Within PBEsol, Ni<sub>3</sub>O<sub>8</sub> (space group R-3, No. 148) (remark: not the ground state; without LO-TO splitting) is found to have an ω<sub>max</sub>(Γ) of 872 cm⁻¹.
Be<sub>2</sub>MgS<sub>2</sub>Se (space group Cc, No. 9) (uniaxially strained by +1.2% along [001]) was studied in HSE06, where its theoretical lowest direct band-gap energy E<sub>dir</sub> equals 3.981 eV, its strain-induced change in total energy equals 0.823 meV atom⁻¹ and its uniaxial stress (tension positive) equals 1.243 GPa.